DFT results

| formula | space group | case | method | ionization energy [eV] |
|---|---|---|---|---|
| lisiguangite (CuPtBiS3) | - | (001)-oriented surface, d_slab = 18.7 Å | HISS | 5.91 |
| (110) ordered TlBr0.8I0.2 surface | #139 | d_slab = 10.0 Å | HSE06 hybrid DFT | 5.66 |
| Cu2HfS3 | P21/m | (100) surface, 18.1 Å film | DFT (PBEsol) | 4.94 |
| (100) Sr2TiO3F2 surface | #129 | d_slab = 7.5 Å | BEEF-vdW | 5.93 |